{"compound": "thermal ALD of NiSi on Ni/Si-terminated NiSi(010) (axes b < a < c) from Ni(dmap)2, then SiH4, then H2", "system": "doses: 10 Pa for 2 s then 100 Pa for 10 s then 100 Pa for 10 s, with 5 s purges, dmap: 1-dimethylamino-2-propoxide", "method": "a mean-field microkinetic model on rev-vdW-DF2 (worse than guessing on published processes)", "remark": "this model missed its lab check; growth from the precursor alone may be false; the precursor already loosens a ligand as it lands; the model has no sink for the precursor's carbon, so any that stays limits growth; saturation is unsure, as dense layers rebuild the surface; by-products leave only because the model's crowding weakens their binding; unlimited, CVD-like growth from an endless supply of gas, off the film's composition, with solid C favoured; the amount may depend on the film's assumed reach", "net Ni GPC at 400 °C [atoms/nm²]": 1300, "net Si GPC at 400 °C [atoms/nm²]": 2600}
{"compound": "thermal ALD of Ni on Ni(111) using Ni(dmap)2 followed by B2H6", "system": "doses: 10 Pa for 2 s then 100 Pa for 10 s, with 5 s purges, dmap: 1-dimethylamino-2-propoxide", "method": "a mean-field microkinetic model on optB88-vdW//rev-vdW-DF2 (worse than guessing on published processes)", "remark": "this model missed its lab check; the model has no sink for the precursor's carbon, so any that stays limits growth; saturation is unsure, as dense layers rebuild the surface; self-limited growth, with solid B favoured; the precursor alone deposits more if its residues can form a compound", "net Ni GPC at 200 °C [atoms/nm²]": 0.18}